Calculations on adsorbed CH3NH2 → adsorbed CH2NH2 + adsorbed H on η2-CuAl(001) with Al/Cu termination, lattice axes labelled so that b < c < a with r2SCAN+rVV10//rev-vdW-DF2 (remark: not checked against measurements) yield a reaction energy (each species adsorbed separately) of 0.01 eV.
Calculations on the band of the antisymmetric N-C stretch of CH3 bonded to N (mixed with the rock of CH3 bonded to N; the lower in wavenumber of 2 such; one mode per cell) at the reacting site before the step SiMe3* → SiMe2* + Me* (earlier: SiMe3(NMe2) dissociates at its bond to NMe2) on bare Al(111) (1.1 nm² cell) with r2SCAN+rVV10 (remark: such values missed their lab check in r2SCAN+rVV10) yield a harmonic wavenumber of 1042 cm-1 and a harmonic wavenumber with D in place of H of 814 cm-1.
With LAK on r2SCAN geometries, we obtain for an In atom (bonded to 5 O at 2.07 to 2.26 Å) in amorphous indium gallium oxide with an atomic In:Ga ratio of 1:5 (undefected host, quenched structure no. 8) (remark: such values missed their lab check, which had only other elements; a learned potential made the glass) a quadrupole coupling C_Q of ¹¹⁵In of 194 MHz.
Calculations on an ordered monolayer of the phosphonic acid C8H19O3P (R-PO(OH)2 → RPO3* + H2, R = octyl) on Ta(110) (clean surface) (molecular coverage 5.21 nm⁻², 2 per periodic cell) with rev-vdW-DF2 yield a number of gauche bonds in the tails of 0 per cell, a mean number of bonds to the surface of 5 per molecule and a mean bond length from the molecule's O to the surface's Ta of 2.26 Å.
With a mean-field microkinetic model on RPBE//rev-vdW-DF2 (worse than guessing on published processes), we obtain for thermal ALD of Ti5Si3 on Si/Ti-terminated Ti5Si3(0001) from Ti(N(CH3)2)2Cl2, then SiH4 (doses: 10 Pa for 2 s then 100 Pa for 10 s, with 5 s purges) (remark: this model missed its lab check; growth from the precursor alone may be false; the model has no sink for the precursor's carbon, so any that stays limits growth; no sign that the precursor is stable) a highest temperature of the ALD window (scanned from 50 to 400 °C) of 200 °C.
With r2SCAN meta-GGA, we obtain for interstitial O near the a-Al2O3/a-InGa3Zn2O8 interface (amorphous InGa3Zn2O8 layer, 6.9 Å away from interface 2, bonded to 2 oxygen when the charge is +2, and to 1 gallium and 2 indium when it is -2) (remark: one site in one model; a metastable level in HSE06; includes a wider rearrangement of the stack; the defect moves or rebonds away from this site; its depth differs with its charge; the same calculation in HSE06 missed its lab check) a transition level above valence band of amorphous InGa3Zn2O8 (+1/-2) of 0.68 eV.
With r2SCAN+rVV10, we obtain for wurtzite GaN with Zn on 8.33% of the cation sites and Sn on 8.33% of the cation sites (stress-free, one quasi-random Ga40Zn4Sn4N48 cell, lowest unconstrained path found for polarization reversal in 48 formula units) (remark: not checked against measurements) a switching barrier of 114.6 meV per formula unit.
Calculations on Al_Hf-F_O in Hf1 O4 Zr1 (space group Pc) (polar orthorhombic phase, Hf and Zr in alternate (001) planes, charge -2, on the O site with 2 Hf at 2.04 to 2.13 Å and 1 Zr at 2.17 Å, atom: Hf with 6 O at 2.01 to 2.25 Å and 1 F at 2.37 Å, 2.4 Å from the defect) with r2SCAN ΔSCF (remark: such values missed their lab check, which had only other elements; the frozen core may make Hf's shifts 10 to 20% too large; less sure, as charge may have moved towards the hole) yield a core-level Hf 4f binding-energy shift (relative to the perfect crystal) of -0.41 eV and a final-state (screening) part of the Hf 4f shift (relative to the perfect crystal) of -0.40 eV.
Calculations on a Pca2_1 Hf0.5Zr0.5O2 (001) slab in vacuum (6 cation layers) (P ∥ c, Hf/Zr layer-ordered, 1×2 supercell, passivated by 2 OH⁻ on the +P face and 2 H⁺ on the −P face, 1 Mg_Hf + 1 V_O per 53 Å², dopants in the top cation layer of the +P face) with PBEsol on r2SCAN+rVV10 geometries (remark: not checked against measurements; sensitive to the arrangement of H) yield a change on doping in the vacuum-level step (polarization's positive face minus polarization's negative face) of 0.29 eV.
With HSE06 on r2SCAN geometries, we obtain for an O atom (bonded to 1 Ga and 2 Zn; 3.65 Å from the defect) at interstitial H (charge -1; as a hydroxyl; nearest metals Zn at 2.3 Å, Zn at 2.5 Å, Ga at 2.6 Å, Ga at 2.6 Å and Zn at 2.7 Å) in amorphous 1:3:6 indium-gallium-zinc oxide (remark: such values missed their lab check; a learned potential made the glass; it may ionize in a larger cell; metals trap two of the electrons, and in HSE06 such forms are almost never as stable as charge +1) a quadrupole coupling C_Q of ¹⁷O of 4.91 MHz.
Calculations on an O atom (in C12H14O3Y; bonded to O and C; one of 2 alike) of the adsorbed product of the step O-Y(MeCp)2* + O3 → O-Y(MeCp)(MeCpO3)* (earlier: Y(MeCp)3 binds at O-H and loses MeCp as MeCpH) on α-cristobalite SiO2(101) slab with single (Q3) silanols at a coverage of 4.9 nm⁻² (adsorbed at an areal density of 0.61/nm²) with r2SCAN+rVV10 (remark: the product may have lower forms) yield a bond length O-O of 1.43 Å, a bond length O-C of 1.45 Å and a height above the adsorbate-free surface's top heavy atom of 1.2 Å.
Calculations on a bilayer of α-In2Se3-type Al2Te3 (fourfold side down) in AbBcA CaAbC stacking (sites lettered from the bottom, anions in capitals) with HSE06 on r2SCAN+rVV10 geometries (remark: not checked against measurements; rough, as the gap is nearly or fully closed) yield a valence band maximum relative to the vacuum above (at 0.26 of the way from Γ to M) of -6.035 eV, a share of the valence band maximum on layer 1 from the bottom of 0.00 %, a share of the valence band maximum on layer 2 from the bottom of 100 %, a conduction band minimum relative to the vacuum above (at M) of -5.976 eV, a share of the conduction band minimum on layer 1 from the bottom of 98 % and a share of the conduction band minimum on layer 2 from the bottom of 2 %.
Calculations on a single Fe atom adsorbed at a close-packed step of Cu(100) with r2SCAN+rVV10 yield an energy at the step's foot relative to the terrace of -0.517 eV.
With r2SCAN meta-GGA, we obtain for the W_Ru-H_i pair in Ru (space group P6_3/mmc) (supercell of 96 sites, pair distance 3.57 Å, 2 shared host neighbours, H with 6 neighbouring Ru) (remark: not checked against measurements) a binding energy (positive if they attract) of 0.020 eV.
With HSE06 ΔSCF, we obtain for a Zn atom (bonded to 4 O at 1.96 to 2.08 Å; 2.0 Å from the defect's centre; 0.1 Å into the amorphous In3GaZn2O8 from the interface) at an O vacancy (charge +2; 0.4 Å into the amorphous HfO2 from the interface) in a stack of bilayer of a-HfO2 on top of a-In3GaZn2O8 (remark: atoms' shifts narrowly missed their lab check; one small model of the interface; includes a wider rearrangement of the stack; atoms move off their sites) a core-level Zn 2p binding-energy shift (relative to the same atom without the defect) of 0.47 eV.
With B3LYP-D4/C-PCM, we obtain for the first transition state in the aqueous cleavage of the In-As bond of In(OH)2(H2O)-AsH2 (a cluster model of InAs) by HF (no further explicit waters, etchant at 1 mol/L, a path on which the metal first binds the new group; at this point: 2 H transfers) a In-As distance (bond to the leaving group) of 2.584 Å and a magnitude of the imaginary frequency of 572 cm-1.